Simulation summary

TASK gives ZrAl2BaO6 (space group R-3) a median optical excitation energy of 12.13 eV. DFT-HSE06 predicts that Cu2Pd4YSi (space group R-3m) ((0001) biaxial strain, ε = +0.75%) has a theoretical E_gap of 0.00 eV. DFT-HSE06 predicts that Ga4In3PAs6 (space group R3m) has a theoretical Eg (direct) of 0.610 eV. rVV10 predicts that C12H8N2Te4 (space group P-1) (at 0.5 GPa) (remark: doubtful: the cell isn't fully relaxed) has an electronic density of states near the Fermi level (within about 0.4 eV) of 0.102 states/eV per atom. DFT-r2SCAN predicts that Zr3Pb4O10 (space group I4/mmm) has an effective mass of electrons of 0.42 m_0. DFT-r2SCAN predicts that TiCdBaSe4 (space group P2_1/m) (remark: doubtful) has an effective mass of electrons of 1.68 m_0. HSE03 predicts that Ga5Ir2 (space group C2/c) (under uniaxial strain of -1% in the [010] direction) has an electronic density of states near the Fermi level (within about 0.4 eV) of 0.146 states/eV per atom, a ΔE vs. the undeformed cell of 0.984 meV per atom and a uniaxial stress (tension positive) of -1.920 GPa. HSEsol predicts that InMoW2Se3 (space group P21/m) has a theoretical E_gap of 0.00 eV. DFT-HSE06 predicts that Sn3AuBa (space group I4mm) has an electronic density of states near the Fermi level (within about 0.2 eV) of 0.200 states/eV per atom. PET-OMAD-S (machine-learned potential) predicts that CdAuLaAs2 (space group P3m1) has a lowest zone-center optical phonon frequency (negative if imaginary) of 46.30 cm⁻¹. DFT-r2SCAN gives CuBSSe (space group Cc) (-0.8% biaxial strain in the (100) plane) an optical absorption threshold at 10 per micron of 2.902 eV, a reflectance at 589 nm of 27.92 %, a refractive index n (λ = 589 nm) of 3.241, an Im(ñ) at 589 nm of 0.005, a refractive index n (λ = 193 nm) of 2.647 and an Im(ñ) at 193 nm of 1.402. DFT-HSE06 predicts that Fe3OsTa4 (space group P4/mmm) has a theoretical E_gap of 0.00 eV. PET-OMat-S (machine-learned potential) predicts that CrCo2CuO4 (space group C2/m) has a lowest zone-center optical phonon frequency (negative if imaginary) of 94.51 cm⁻¹. optB88-vdW predicts that In2AlP2As (space group Cm) has an effective mass of electrons of 0.06 m_0. DFT-PBEsol gives Fe5CoNi (space group Cm) (-4.5% biaxial strain in the (100) plane, other dimensions held) a net magnetization of 1.96 μ_B/atom. SevenNet-l3i5 (machine-learned potential) predicts that TiNi5 (space group F-43m) (remark: without LO-TO splitting) has a highest-frequency Γ mode without LO–TO splitting of 406 cm⁻¹.